InGaZnO$_{4}$ in a low-density amorphous state at 4.75 g/cm³, Zn atom (bonded to 3 O; to 4 O without the defect; 2.59 Å from the defect) at an O vacancy holding two H (charge +2; as one H on metal and a hydroxyl; the missing O was bonded to 1 In, 1 Ga and 1 Zn; nearest metals Ga at 1.8 Å, In at 2.1 Å, Zn at 2.6 Å, Ga at 3.1 Å and Zn at 3.8 Å); HSE06 on r2SCAN geometries (remark: such values missed their lab check; a learned potential made the glass); ⁶⁷Zn NQCC (C_Q) 55.3 MHz